Calculated properties

1. calcite-type ScBO₃ (space group R3̄c): DD-r2SCANH difference between the lowest direct and fundamental band gaps (E_dir − E_g) in DD-r2SCANH 0.00 eV
2. GaCuBr₄ (space group P4̄2c): DD-r2SCANH with spin-orbit coupling difference between the lowest direct and fundamental band gaps (E_dir − E_g) in DD-r2SCANH 0.00 eV
3. AcI3 (space group P63/m): DD-r2SCANH with spin-orbit coupling difference between the lowest direct and fundamental band gaps (E_dir − E_g) in DD-r2SCANH 0.00 eV
4. WBe₃N₄ (space group P6₃mc): DD-r2SCANH with spin-orbit coupling difference between the lowest direct and fundamental band gaps (E_dir − E_g) in DD-r2SCANH 0.17 eV
5. HgAg₂I₄ (space group P4̄2m): DD-r2SCANH with spin-orbit coupling difference between the lowest direct and fundamental band gaps (E_dir − E_g) in DD-r2SCANH 0.00 eV
6. WLiN₂H₃ (space group P6̄m2): DD-r2SCANH with spin-orbit coupling difference between the lowest direct and fundamental band gaps (E_dir − E_g) in DD-r2SCANH 0.31 eV
7. VSrO₂N (space group P4mm): DD-r2SCANH with spin-orbit coupling difference between the lowest direct and fundamental band gaps (E_dir − E_g) in DD-r2SCANH 0.54 eV
8. Ta2O3F4 (space group P4/m): DD-r2SCANH with spin-orbit coupling difference between the lowest direct and fundamental band gaps (E_dir − E_g) in DD-r2SCANH 0.43 eV
9. ilmenite-type MgGeO3 (space group R-3): DD-r2SCANH with spin-orbit coupling difference between the lowest direct and fundamental band gaps (E_dir − E_g) in DD-r2SCANH 0.12 eV
10. Pd₂TlS₃ (space group P3̄m1): DD-r2SCANH with spin-orbit coupling difference between the lowest direct and fundamental band gaps (E_dir − E_g) in DD-r2SCANH 0.02 eV
11. marcasite-type OsSb₂: DD-r2SCANH with spin-orbit coupling difference between the lowest direct and fundamental band gaps (E_dir − E_g) in DD-r2SCANH 0.36 eV
12. Sr₄H₄I₃Br (space group P4mm): DD-r2SCANH with spin-orbit coupling difference between the lowest direct and fundamental band gaps (E_dir − E_g) in DD-r2SCANH 0.05 eV